crystal; symmetry; functional; result
Bi5CoFe4O15; P1; r2SCAN+U; "mean Bader charge on bismuth atoms 1.94 e; mean Bader charge on cobalt atoms 1.64 e; mean Bader charge on iron atoms 1.86 e; mean Bader charge on oxygen atoms -1.25 e"
hexagonal pentatitanium trisilicide; -; r2SCAN; "mean Bader charge on titanium atoms 1.14 e; mean Bader charge on silicon atoms -1.89 e"
GaRhEr; Pnma, #62; r2SCAN; "mean Bader charge on erbium atoms 1.56 e; mean Bader charge on rhodium atoms -1.48 e; mean Bader charge on gallium atoms -0.08 e"
CoAc2RbO5; P4/mbm, #127; r2SCAN+U; "mean Bader charge on rubidium atoms 0.82 e; mean Bader charge on cobalt atoms 1.37 e; mean Bader charge on actinium atoms 2.23 e; mean Bader charge on oxygen atoms -1.33 e"
Mn2W; P63/mmc, #194; r2SCAN; "mean Bader charge on tungsten atoms 0.03 e; mean Bader charge on manganese atoms -0.02 e"
Co3V2MgSb3; Cc, #9; r2SCAN; "mean Bader charge on magnesium atoms 1.61 e; mean Bader charge on vanadium atoms 1.08 e; mean Bader charge on cobalt atoms -0.84 e; mean Bader charge on antimony atoms -0.41 e"
lithium aluminum bromide (LiAlBr4); I-4, #82; r2SCAN+rVV10; "mean Bader charge on lithium atoms 0.90 e; mean Bader charge on aluminum atoms 2.36 e; mean Bader charge on bromine atoms -0.81 e"
Mg6ScY; P4/mmm, #123; r2SCAN; "mean Bader charge on yttrium atoms 0.87 e; mean Bader charge on scandium atoms 0.75 e; mean Bader charge on magnesium atoms -0.27 e"
RhNi2Mg6; Immm, #71; r2SCAN; "mean Bader charge on magnesium atoms 1.44 e; mean Bader charge on nickel atoms -2.45 e; mean Bader charge on rhodium atoms -3.75 e"
Ga2PtNiTi2; P-6m2, #187; r2SCAN; "mean Bader charge on titanium atoms 1.32 e; mean Bader charge on nickel atoms -0.80 e; mean Bader charge on platinum atoms -1.69 e; mean Bader charge on gallium atoms -0.08 e"
Ta4Pd3Se12; C2/m; r2SCAN+rVV10; "mean Bader charge on palladium atoms -0.02 e; mean Bader charge on tantalum atoms 1.80 e; mean Bader charge on selenium atoms -0.60 e"
Mo3Zr; P4/mmm, #123; r2SCAN; "mean Bader charge on zirconium atoms 1.10 e; mean Bader charge on molybdenum atoms -0.37 e"
HgLiRbS2; I-4m2, #119; r2SCAN+rVV10; "mean Bader charge on rubidium atoms 0.83 e; mean Bader charge on lithium atoms 0.89 e; mean Bader charge on mercury atoms 0.36 e; mean Bader charge on sulfur atoms -1.04 e"
Sn2SbO6; P42/mnm, #136; r2SCAN; "mean Bader charge on tin atoms 2.53 e; mean Bader charge on antimony atoms 2.63 e; mean Bader charge on oxygen atoms -1.28 e"
CaScAl; P63/mmc; r2SCAN; "mean Bader charge on calcium atoms 1.22 e; mean Bader charge on scandium atoms 1.17 e; mean Bader charge on aluminum atoms -2.39 e"
ZnIrNiTa; I-4m2, #119; r2SCAN; "mean Bader charge on tantalum atoms 1.46 e; mean Bader charge on nickel atoms -0.27 e; mean Bader charge on iridium atoms -1.39 e; mean Bader charge on zinc atoms 0.20 e"